{"compound": "NbNa₂SbO₆", "space_group": "R-3, No. 148", "system": "element: Na", "method": "r2SCAN meta-GGA", "binding energy of the most weakly bound Na atom [eV]": 5.51, "potential vs. Na metal for removing the least tightly bound Na atom [V]": 5.51, "partial atomic volume of the most easily extracted sodium atom [Å3]": -7.5, "net magnetic moment of the cell with one Na atom removed relative to the pristine cell [Bohr magnetons]": 1, "onset potential for sodium extraction [V]": 5.51}
{"compound": "NaGeNbO₅", "space_group": "P2₁/c, No. 14", "system": "element: Na", "method": "r2SCAN meta-GGA", "binding energy of the most weakly bound Na atom [eV]": 5.56, "potential vs. Na metal for removing the least tightly bound Na atom [V]": 5.56, "partial atomic volume of the most easily extracted sodium atom [Å3]": -5.3, "net magnetic moment of the cell with one Na atom removed relative to the pristine cell [Bohr magnetons]": 1, "onset potential for sodium extraction [V]": 5.56}
{"compound": "Zn₂Na₂TeO₆", "space_group": "C222₁, No. 20", "system": "element: Na", "method": "r2SCAN meta-GGA", "binding energy of the most weakly bound Na atom [eV]": 4.36, "potential vs. Na metal for removing the least tightly bound Na atom [V]": 4.36, "partial atomic volume of the most easily extracted sodium atom [Å3]": -2.5, "net magnetic moment of the cell with one Na atom removed relative to the pristine cell [Bohr magnetons]": 1, "onset potential for sodium extraction [V]": 4.36}